Computed values

heavily doped InP (F-43m) with 1.56% substitution of In by B ([B] = 3.1×10²⁰ cm⁻³), neutral dopants in a periodic supercell, lattice constants fixed at the undoped r2SCAN+rVV10 values, without SOC by r2SCAN (remark: not checked against measurements) → number of delocalized host-band carriers per dopant atom 0.00
hydrogen-passivated germanium (110) surface outside the reaction site, reaction SnH3* + H* → SnH2* + H2(g) (elimination from an adsorbed fragment; the group's H leaves with the other site's H) at two bonded surface atoms (Ge-SnH3 and Ge-H), 1.36 nm² surface cell by transition-state theory on HSE06-D3(BJ)//r2SCAN+rVV10 (remark: not checked against measurements) → log10(k/s⁻¹) at 300 °C -0.1, log10(k/s⁻¹) at 400 °C 1.8, log10(k/s⁻¹) at 500 °C 3.3
reaction N2H4* → 2 NH2* on Ru(0001) precovered with 1.3 chd per nm², 1.59 nm² cell, chd: 1,3-cyclohexadiene by harmonic transition-state theory on RPBE//rev-vdW-DF2 (remark: the search may have missed a lower arrangement of the layer) → decadic logarithm of the forward rate coefficient in s⁻¹ at 200 °C 10.0, decadic logarithm of the forward rate coefficient in s⁻¹ at 300 °C 10.5, decadic logarithm of the forward rate coefficient in s⁻¹ at 400 °C 11.0, lg(k_rev/s⁻¹) at 300 °C, site-normalised, unit coverages -4.8
H diffusion along the Σ11 (113)[1-10] symmetric tilt grain boundary in fcc Au by r2SCAN (remark: this method missed its lab check) → sum of migration energy along [1-10] and any defect formation energy 0.20 eV, sum of migration energy along [33-2] and any defect formation energy 0.25 eV, minimum activation energy over directions, referenced to bulk diffusion 0.03 eV, Q_gb − Q_v + E_seg (minimum over directions, E_seg < 0 for segregation) -0.21 eV
zinc-blende SiGe [No. 216], Hg at the Si position, an ordered alloy, charge +1, spin 3/2, about Td symmetry, nucleus: Si with 4 Ge at 2.40 Å, 6.8 Å from the atom with the most spin, mean of 12 alike, the higher in isotropic coupling's size of 2 such by HSE06 (remark: the ground state is unsure; probably depends on the cell's size; sensitive to the k-mesh; the isotropic part lacks core polarization) → ²⁹Si isotropic hyperfine coupling constant 1.12 MHz, anisotropic ²⁹Si hyperfine constant b (A∥ = a + 2b) -0.18 MHz
GaN(0001) with three Cl for every four top Ga atoms, ligand transfer Cl* + Hhfac → hfac* + HCl, which hands hfac to a top Ga atom (originally bonded to 3 N and 2 Cl), 1.05 nm² surface cell by r2SCAN+rVV10 (remark: this method missed its lab check on barriers; a higher saddle may lie on the way; a lower path may exist; other bonds change too; the polar slab has an unscreened field) → activation energy of the reverse reaction, measured from the adsorbed products 0.37 eV
2×2 adatom structure of clean Si(111), band of the umbrella of GeH3 bonded to Si (2 modes per cell) at the reacting site after the step Ge2H6(g) → GeH3* + GeH3* (at an adatom and the nearest rest atom (bare Si and bare Si)), cell area 1.5 nm² by r2SCAN+rVV10 (remark: the product may have lower forms) → intensity-weighted mean harmonic frequency 772 1/cm, harmonic frequency ω of the deuterated analog (D for H) 554 1/cm
CH4 on Ir(100) by rev-vdW-DF2 (remark: this method missed its lab check) → adsorption energy, with more negative values meaning stronger binding -0.14 eV
amorphous Al2O3 with 7.2 OH per nm², C atom (bonded to 2 H, O and C; one of 3 alike) of intact adsorbed (3-aminopropyl)triethoxysilane, coverage 0.45 per nm² by PBEsol ΔSCF on r2SCAN+rVV10 geometries (remark: its lab check passed, but had no case like this; one small patch, and a learned potential made the glass; the surface is metastable, as it has a lower form) → binding energy E_b of the carbon 1s level with respect to the vacuum level of the surface without adsorbates (calibrated to one measured line) 291.73 eV
InGaZnO4 (R3m) with Ge on 4% of the Zn sites (4.9×10²⁰ cm⁻³), crystal with Ga and Zn in separate layers, periodic array of neutral dopants, at the undoped r2SCAN lattice, no spin-orbit coupling by LAK on r2SCAN geometries (remark: not checked against measurements) → number of conduction-band electrons per donor 2
reaction of the OH⁻ anion with SiH2(GeH3)–GeH3 (model compound for SiGe) that cleaves the Si–Ge linkage in water, with 4 extra explicit water molecules and 1 M etchant, via an associative route by LC-ωPBE-D3(BJ)/SMD//B3LYP-D4 (remark: this method missed its lab check) → reactant-complex free energy at 25 °C, referenced to the free reactants 30.1 kJ mol⁻¹, Gibbs free energy of the first transition state (Si-O bond formation) relative to the separated reactants at 25 °C 56.2 kJ mol⁻¹, G_rel of the 1st intermediate (adduct, T = 25 °C, referenced to separated reactants) 39.6 kJ mol⁻¹, Gibbs energy of the 2nd intermediate with respect to the infinitely separated reactants at 25 °C (bond ruptured, new group attached to the centre) 37.0 kJ mol⁻¹, ΔG‡ for H transfer via TS3 measured from the separated reactants at 25 °C 40.6 kJ mol⁻¹, G(product complex) − G(separated reactants) at 25 °C -53.5 kJ mol⁻¹
titanium monosilicide [No. 62], P in an interstitial position, preferred site, P chemical potential from P2(g) by PBEsol on rescaled r2SCAN geometries (remark: not checked against measurements) → solution energy E_sol excluding zero-point energy 1.53 eV, energy of solution corrected for zero-point vibrations using r2SCAN frequencies 1.57 eV